Simulation summary

When W2Pd3Pt (space group Pmm2) is calculated with r2SCAN, the elastic stiffness C11 is 471 GPa, the elastic stiffness C12 is 228 GPa, the elastic stiffness C13 is 125 GPa, the elastic stiffness C22 is 391 GPa, the elastic stiffness C23 is 215 GPa and the elastic stiffness C33 is 480 GPa.
We ran r²SCAN+rVV10 on FrCuAm2S4 (space group Cmcm) and found that its theoretical bandgap energy is 0.00 eV.
We ran r²SCAN+U+rVV10 on Cs2MgNiBr6 (space group R-3m) and found that its cell volume per atom is 30.1 Å³/atom.
When cubic Zn3KCs4F12 (space group #229) is calculated with HSE06, the theoretical bandgap energy is 0.00 eV.
We ran r2SCAN on orthorhombic Ag2Pd3Y (space group #65) and found that its ε1 at 633 nm is 1.0 and its ε2 at 633 nm is 15.
When rhombohedral Au2Pt7Y3 (space group #166) is calculated with r2SCAN, the average Bader volume per Y atom is 15.1 Å³, the average Bader volume per Pt atom is 20.1 Å³ and the average Bader volume per Au atom is 19.7 Å³.
We ran r2SCAN on KNpF8 (space group P4/nmm) and found that its minimum Np–F interatomic distance is 2.06 Å and its minimum K–F interatomic distance is 2.82 Å.
When Na3DyI6 (space group C2) is calculated with r²SCAN+rVV10 shifted to the HSE06 gap (remark: 4f levels left out), the direct absorption edge (α = 1 μm⁻¹) is 4.52 eV, the theoretical absorption onset energy minus bandgap is 0.22 eV, the direct absorption edge (α = 10 μm⁻¹) is 4.66 eV, the direct optical absorption coefficient α at λ = 589 nm is 0.00 per μm and the ideal PCE at 0.5 μm absorber thickness (direct transitions only) is 0.0 %.